Simulation summary

Crystal, Symmetry, Case, Theory, Remark, Result
sapphire (alumina), -, "Cl-vacancy pair (Cl_O–V_Al), charge -1, spin 1/2, about C1 symmetry, nucleus: O with 3 Al at 1.88 to 1.95 Å, with the most spin", HSE06, -, ¹⁷O hyperfine coupling (Axx + Ayy + Azz)/3 -58.2 MHz; ¹⁷O dipolar hyperfine coupling T (A∥ = a_iso + 2T) -121 MHz; ¹⁷O CQ -12.7 MHz; quadrupole asymmetry parameter 0.22; atomic spin population (Voronoi partitioning) 0.769 electrons; site-projected net spin of s character (PAW sphere) 0.013 electrons
alpha-quartz silica, -, "Al-B pair (Al_Si–B_Si), charge -1, spin 1/2, about C1 symmetry, nucleus: O with 1 B at 1.44 Å and 1 Si at 1.60 Å, 2.3 Å from the atom with the most spin", HSE06, "HSE06, which gave the structure, may spread the hole too far", ¹⁷O hyperfine coupling (Axx + Ayy + Azz)/3 -21.1 MHz; ¹⁷O dipolar hyperfine coupling T (A∥ = a_iso + 2T) -13.7 MHz; ¹⁷O CQ -5.93 MHz; quadrupole asymmetry parameter 0.22; atomic spin population (Voronoi partitioning) 0.076 electrons; site-projected net spin of s character (PAW sphere) 0.003 electrons
monoclinic hafnium oxide, -, "P-on-Hf substitution, charge 0, spin 1/2, about C1 symmetry, nucleus: O with 3 Hf at 2.09 to 2.16 Å, 2.65 Å from the atom with the most spin", r2SCAN on HSE06 geometries, this charge is never the stable one; in a test radical the isotropic part was over 25% off the all-electron value, ¹⁷O hyperfine coupling (Axx + Ayy + Azz)/3 -18.2 MHz; ¹⁷O dipolar hyperfine coupling T (A∥ = a_iso + 2T) -6.61 MHz
IGZO (InGaZnO4), P2/m, "Al-vacancy pair (Al_Zn–V_Zn), Ga and Zn ordered in rows, charge 0, spin 1/2, about C1 symmetry, nucleus: O with 1 Ga at 1.90 Å and 1 Zn at 2.00 Å, with the most spin", HSE06, this charge is never the stable one, ¹⁷O hyperfine coupling (Axx + Ayy + Azz)/3 -46.1 MHz; ¹⁷O dipolar hyperfine coupling T (A∥ = a_iso + 2T) -125 MHz; ¹⁷O CQ -13.5 MHz; quadrupole asymmetry parameter 0.37; atomic spin population (Voronoi partitioning) 0.837 electrons; site-projected net spin of s character (PAW sphere) 0.012 electrons
HfZrO4, Pc, "Ti on Hf's site, polar orthorhombic phase, Hf and Zr in alternate (001) planes, charge -2, spin 1, about C1 symmetry, nucleus: O with 2 Zr at 2.03 to 2.17 Å and 1 Hf at 2.10 Å, 3.59 Å from the atom with the most spin", r2SCAN on HSE06 geometries, in a test radical the isotropic part was over 25% off the all-electron value, ¹⁷O hyperfine coupling (Axx + Ayy + Azz)/3 -3.06 MHz; ¹⁷O dipolar hyperfine coupling T (A∥ = a_iso + 2T) -0.76 MHz
hafnium silicate (HfSiO4), I41/amd, "oxygen divacancy (V_O–V_O), charge +1, spin 1/2, about C2v symmetry, nucleus: O with 1 Si at 1.63 Å and 2 Hf at 2.03 to 2.28 Å, 5.48 Å from the atom with the most spin, mean of 2 alike", HSE06, -, ¹⁷O hyperfine coupling (Axx + Ayy + Azz)/3 -6.33 MHz; ¹⁷O dipolar hyperfine coupling T (A∥ = a_iso + 2T) -0.49 MHz; ¹⁷O CQ -3.11 MHz; quadrupole asymmetry parameter 0.74; atomic spin population (Voronoi partitioning) 0.003 electrons; site-projected net spin of s character (PAW sphere) 0.001 electrons
zinc oxide (ZnO), -, "F-vacancy pair (F_O–V_Zn), charge +1, spin 1, about Cs symmetry, nucleus: O with 3 Zn at 2.00 to 2.02 Å, with the most spin, mean of 2 alike", DD-PBE0 on HSE06 geometries, -, ¹⁷O hyperfine coupling (Axx + Ayy + Azz)/3 -25.5 MHz; ¹⁷O dipolar hyperfine coupling T (A∥ = a_iso + 2T) -61.5 MHz; ¹⁷O CQ -12.9 MHz; atomic spin population (Voronoi partitioning) 0.839 electrons
monoclinic zirconia, P21/c, "La-on-Zr substitution, charge +1, spin 1, about C1 symmetry, nucleus: O with 1 O at 2.11 Å and 4 Zr at 2.22 to 2.45 Å, 2.11 Å from the atom with the most spin", HSE06, "a lower, rearranged state exists", ¹⁷O hyperfine coupling (Axx + Ayy + Azz)/3 -36.3 MHz; ¹⁷O dipolar hyperfine coupling T (A∥ = a_iso + 2T) -36.4 MHz; ¹⁷O CQ -7.21 MHz; quadrupole asymmetry parameter 0.04; atomic spin population (Voronoi partitioning) 0.450 electrons; site-projected net spin of s character (PAW sphere) 0.012 electrons